DFT results

PET-MAD-S 1.6+D3(BJ) (machine-learned potential) gives YIn₂Sc₄N₇ [R3m] a stiffness matrix element C44 of 110.8 GPa, a ν_VRH of 0.223, a polycrystalline P-wave velocity of 7.807 km/s, a transverse wave speed cT in a polycrystalline solid of 4.661 km/s and a θD from elastic constants of 671.7 K.
PET-OMat-S (machine-learned potential) predicts that D022 Ni₃W has a stiffness matrix element C44 of 128.7 GPa, a ν_VRH of 0.335, a polycrystalline P-wave velocity of 5.350 km/s, a transverse wave speed cT in a polycrystalline solid of 2.662 km/s and a θD from elastic constants of 389.8 K.
DFT (PBEsol) gives RuPdZn2 [Fm-3m] a stiffness matrix element C44 of 110.9 GPa, a directionally averaged bare plasma frequency of 6.030 eV, a ρ0λ averaged over transport directions of 7.434 10⁻¹⁶ Ω m², a ν_VRH of 0.321, a polycrystalline P-wave velocity of 5.286 km/s and a transverse wave speed cT in a polycrystalline solid of 2.714 km/s.
MACE-MPA-0 (machine-learned potential) predicts that Pb₂FeNaO₆ [R3] has a stiffness matrix element C44 of 43.89 GPa, a ν_VRH of 0.289, a polycrystalline P-wave velocity of 4.613 km/s, a transverse wave speed cT in a polycrystalline solid of 2.515 km/s and a θD from elastic constants of 351.1 K.
MACE-MPA-0 (machine-learned potential) gives SrAg2Zn [R-3m] a stiffness matrix element C44 of 15.16 GPa, a ν_VRH of 0.283, a polycrystalline P-wave velocity of 3.122 km/s, a transverse wave speed cT in a polycrystalline solid of 1.718 km/s and a θD from elastic constants of 195.2 K.
PET-OMAD-S (machine-learned potential) predicts that Ge₃Si₁₁ [R3m] has a stiffness matrix element C44 of 42.77 GPa, a ν_VRH of 0.257, a HV (empirical estimate) of 7.280 GPa, a polycrystalline P-wave velocity of 6.958 km/s, a transverse wave speed cT in a polycrystalline solid of 3.978 km/s and a θD from elastic constants of 480.8 K.
MEAM (force field) gives Ni₄Cr [I4/m] a stiffness matrix element C44 of 117.5 GPa, a maximum zone-centre vibrational frequency of the computational cell of 291.6 1/cm, a ν_VRH of 0.314, a polycrystalline P-wave velocity of 5.837 km/s, a transverse wave speed cT in a polycrystalline solid of 3.041 km/s and a θD from elastic constants of 454.4 K.
EAM (force field) gives Cu₅Ta [P4/mmm] a stiffness matrix element C44 of 81.15 GPa, a ν_VRH of 0.356, a polycrystalline P-wave velocity of 4.044 km/s, a transverse wave speed cT in a polycrystalline solid of 1.911 km/s and a θD from elastic constants of 274.4 K.